[TASK] O vacancy decorated with 2 H atoms close to the a-Al2O3/bixbyite-In2O3(001) interface, 0.1 Å into the amorphous Al2O3 from interface 1 (remark: one site in one model; the passivant doesn't stay bonded at the defect; the defect moves or rebonds away from this site; includes a wider rearrangement of the stack; an unsure charge correction; its depth differs with its charge; the same calculation in HSE06 missed its lab check): +4/+2 ionization level above the VBM of bixbyite In2O3 = 2.33 eV